DFT results

Zr3ScCo8Al4 (space group Pm-3m); HSE12s (remark: doubtful: the reference from which the result counts may be unsound); ΔH_mix relative to ZrCo2Al (Pm-3m) and ScCo2Al (Pm-3m) -145.9 meV atom⁻¹
cubic ZrSc3Co8Al4 (space group Pm-3m, cubic); hybrid DFT (HSE06) (remark: doubtful: the reference from which the result counts may be unsound); ΔH_mix relative to ZrCo2Al (Pm-3m) and ScCo2Al (Pm-3m) -104.8 meV atom⁻¹